Computed values

r2SCAN+rVV10 predicts that 1L phosphorene supported on Re(10-10) has an unrelaxed W_sep of 3.973 J m-2, an interfacial separation d_int of 1.634 angstrom, a work function Φ of the contact of 4.833 eV and a vacuum level with the sheet relative to that without it of -0.059 eV.